First-principles data

HSE06 on r²SCAN+rVV10 geometries run on single WS2 sheet placed on a single polar sheet of CuBiP2S6, (2×2)/(1×1) heterostructure, polar layer lattice-matched by strain, upon switching its polarization from away from to toward WS2 (remark: not checked against measurements) finished: change in the mean electrostatic potential at WS2's atoms relative to the polar layer's = 0.287 V